Simulation summary

Crystal, Symmetry, Case, Theory, Remark, Result, measured
bismuth-I (0001) surface, -, 11.6 Å film, PBEsol+SOC, -, work function 3.97 eV, "Bi (R-3m): work function 4.22 eV (relatively uncertain, photoemission)"
Si₂CGe (11-20) surface, R3m, 5.3 Å film, revPBE+D3(BJ), -, "near-Fermi-level density of states (DOS, window half-width ≈ 0.2 eV) 0.485 states/eV per atom", -
Ga₆In₆TeS₂Se₉, P31m, -, HSE06@PBE, -, computed E_g 1.22 eV, -
hexagonal graphite (carbon), -, "neutral vacancy (site 1 of 2), under +3% of biaxial strain in the (0001) plane, 48-atom cell, from the pure elements", SevenNet-l3i5 (machine-learned potential), doubtful: it includes the strain energy of another functional's geometry, formation energy 6.71 eV, -
WTi, Cmmm, -, PBEsol, -, formation energy per atom -0.03 eV per atom, -
Ga2Al3As4Sb, R3m, -, PBEsol, -, formation energy per atom -0.29 eV per atom, -
LaSr (11-20) surface, P-6m2, 5.8 Å film, PBE, -, work function 2.60 eV, -
rock-salt lead(II) sulfide (001) surface, -, 11.8 Å film, revPBE, -, computed direct band gap 1.280 eV, "bulk PbS (rocksalt, Fm-3m): smallest direct gap 0.41 eV (300 K)"